Computed values

## Cd3Hg4ZnS8 (cadmium mercury zinc sulfide) (Pm, no. 6)
r²SCAN results
cell parameter a: 6.735 angstrom
unit cell dimension b: 4.119 angstrom
c-axis length: 14.36 angstrom

## RuBi2O6 (C2/m), S substituting for Bi (8-fold site), 1 in 8
BEEF-vdW results
remark: doubtful: it includes the strain energy of another functional's geometry
substitution energy: 1.1 eV

## Ru-Al compound Ru2Al3 (I4/mmm, no. 139), Ru-site Ge (Ge_Ru), 1/10 substitution
r²SCAN results
electronic DOS in a window of about ±0.4 eV centered on the Fermi energy: 0.292 states/eV per atom

## Zr3Hf2TiGeSi2 (Amm2)
PET-MAD-S 1.6 (machine-learned potential) results
mean atomic volume: 19 Å3/atom

## K2Li2SSe (P4mm, no. 99), S-site As (As_S), 1/4 substitution
AM05 results
remark: doubtful: it includes the strain energy of another functional's geometry
substitution energy: 3.1 eV

## delafossite YCuO2 (R-3m, no. 166), Cu-site Cd (Cd_Cu), 1/7 substitution
HLE17 results
total magnetization of the cell: 1.003 μB
largest local spin magnetic moment μ_spin: 0.234 μB

## Sr2AgCu3P4 (strontium silver copper phosphide) (P-4m2, no. 115), neutral Cu vacancy (V_Cu) (4-fold site), 30 atoms per supercell, pure elements as reference
HSE results
remark: doubtful: it includes the strain energy of another functional's geometry
defect formation enthalpy ΔH_f: 1.1 eV

## Hf3Cu4Si4 (hafnium copper silicide) (C2/m, no. 12), Si-site Ga (Ga_Si) (3-fold site), 1/12 substitution
GGA-PBEsol results
substitution energy: 0.4 eV

## Sr2Mn2SnO8 (strontium manganese tin oxide) (C2/m, no. 12), (110) surface plane, slab thickness = 10.4 Å
r2SCAN+rVV10 results
remark: doubtful: it includes the strain energy of another functional's geometry
surface energy per unit area: 1.0 J/m²

## Ba-Ca-Pd compound BaCa3Pd (Pm-3m, no. 221), neutral Ca antisite on the Ba site (Ca_Ba), 35 atoms per supercell, pure elements as reference
GAM results
remark: doubtful: it includes the strain energy of another functional's geometry
defect formation enthalpy ΔH_f: 0.0 eV

## cubic TaC, Ta-site Pt (Pt_Ta), 1/16 substitution
DFT-LDA results
electronic DOS in a window of about ±0.4 eV centered on the Fermi energy: 0.364 states/eV per atom

## ZnReF6 (zinc rhenium fluoride) (R-3, no. 148), (11-20) surface plane, slab thickness = 5.2 Å
SevenNet-l3i5 (machine-learned potential) results
surface energy per unit area: 0.6 J/m²

## rhombohedral Bi2Se3 (R-3m, no. 166), Bi-site Gd (Gd_Bi), 1/14 substitution
HSE06+D3(BJ) results
substitution energy: -4.1 eV

## YTaGe (P4/nmm)
GGA-PBEsol results
remark: without LO-TO splitting
maximum zone-center phonon frequency (no LO-TO splitting): 211 cm⁻¹

## HgZn3STe3 (P3m1), (11-20) surface, 10.6 Å film
HSE12s results
E_vac − E_CBM: 3.6 eV

## MgAuP (magnesium gold phosphide) (P3m1, no. 156)
GGA-PBEsol results
remark: without LO-TO splitting
maximum zone-center phonon frequency (no LO-TO splitting): 342 cm⁻¹

## PrFeSi (praseodymium iron silicide) (P4/nmm, no. 129)
PET-OMat-S (machine-learned potential) results
remark: doubtful: it relaxed to a cell whose proportions differ from the given one's by over 8%
mean atomic volume: 20 Å3/atom

## ordered WS0.5Se1.5 (P3m1, no. 156)
HSE results
calculated largest energy gap near the Fermi level: 1.265 eV
calculated energy gap between occupied and unoccupied states: 1.265 eV

## Co-Al compound Co2Al3 (R-3m, no. 166)
r²SCAN results
cell parameter a: 2.724 angstrom
c-axis length: 30.03 angstrom
calculated density: 5.131 g/cc
average nearest-neighbor distance ⟨d_NN⟩: 2.458 angstrom
shortest interatomic contact: 2.448 angstrom

## Mg-Zr-Ag compound MgZrAg (P4/nmm, no. 129)
GGA-PBEsol results
lowest ω_opt(Γ) (< 0 if imaginary): 79.76 cm⁻¹

## ZrCoSi (zirconium cobalt silicide) (P4/nmm, no. 129), Si-site As (As_Si), 1/8 substitution
r²SCAN results
substitution energy: -0.3 eV

## Co3Pt2Al, (110) film, about 8 Å thick ({110} on the underlying tetragonal axes)
GGA-PBEsol results
electronic DOS in a window of about ±0.2 eV centered on the Fermi energy: 1.343 states/eV per atom
electron spin polarization in an energy window around E_F: -56.87 %
largest local spin magnetic moment μ_spin: 2.037 μB

## ScCuSSe(100) (C2/m, no. 12), slab thickness = 18.6 Å
HSE results
VBM depth below vacuum: 5.2 eV

## Sc5CoGa4 (P4/mmm), (110) surface, 4.5 Å film
GGA-PBEsol results
total magnetic moment per atom: 0.0 μB/atom

## ZrVMoGe2 (Pmc21)
DFT-LDA results
mean atomic volume: 15 Å3/atom

## Fe3Pt5Co2 (P2/m)
MACE-MPA-0 (machine-learned potential) results
mean atomic volume: 14 Å3/atom

## GdCuO2, (11-20) film, about 7 Å thick (on the ordered crystal's own axes), with La for the outermost Gd
GGA-PBEsol results
VBM depth below vacuum: 3.3 eV

## Co-Cu-Ag-Al compound Co2Cu3AgAl4 (Amm2, no. 38)
GGA-PBEsol results
total magnetic moment per atom: 0.3 μB/atom

## ε-FeSi (P213, no. 198), Si-site Cu (Cu_Si), 1/16 substitution
r2SCAN+rVV10 results
remark: doubtful: the moment doesn't fit the electron count, so bands are partly filled on this k-mesh
calculated energy gap between occupied and unoccupied states: 0.000 eV

## KFeO3 (R-3m)
r²SCAN results
calculated density: 3.752 g/cc
average nearest-neighbor distance ⟨d_NN⟩: 2.012 angstrom
cell parameter a: 5.037 angstrom
c-axis length: 17.27 angstrom
Fe–neighbour distance averaged over the 6 closest atoms: 1.834 angstrom

## ordered HfAs0.5P0.5(11-20) (R3m, no. 160), slab thickness = 9.1 Å
GGA-PBEsol results
calculated band-gap energy: 0.0 eV

## Hf2PdP2 (P63/mmc), (10-10) surface, 13.5 Å film
r²SCAN results
average nearest-neighbor distance ⟨d_NN⟩: 2.456 angstrom
z_max − z_min of the slab's atomic positions: 12.28 angstrom
shortest interatomic contact: 2.196 angstrom